SevenNet-l3i5 (machine-learned potential) run on Ti in Im-3m, #229 (remark: doubtful: the cell is unstable against strain in DFT) finished: shear modulus (Hill average) = 7.95 GPa, Young's modulus (Hill average) = 23.25 GPa, elastic constant C11 = 108.8 GPa, elastic constant C12 = 98.29 GPa, elastic constant C44 = 10.49 GPa; vs measured: shear modulus = 15.3 GPa (β (bcc), 1273 K, average computed from measured single-crystal constants); Ti (P63/mmc): Young's modulus = 110 GPa (approximate)
DFT (PBEsol) run on LuYO3 in P-3m1, #164 finished: shear modulus (Hill average) = 52.10 GPa, Young's modulus (Hill average) = 141.1 GPa, elastic constant C11 = 272.4 GPa, elastic constant C12 = 159.2 GPa, elastic constant C13 = 107.9 GPa, elastic constant C33 = 193.5 GPa
MACE-MPA-0 (machine-learned potential) run on rock-salt CdTe in Fm-3m finished: shear modulus (Hill average) = 18.98 GPa, Young's modulus (Hill average) = 49.82 GPa, elastic constant C11 = 75.07 GPa, elastic constant C12 = 28.78 GPa, elastic constant C44 = 16.63 GPa, Poisson's ratio (Hill average) = 0.312; vs measured: CdTe (F-43m): shear modulus = 14.2 GPa, Young's modulus = 38 GPa (polycrystal, 298 K), Poisson's ratio = 0.4
SevenNet-l3i5 (machine-learned potential) run on ReWNb2Zr2 in C2/m, #12 finished: shear modulus (Hill average) = 42.99 GPa, Young's modulus (Hill average) = 120.1 GPa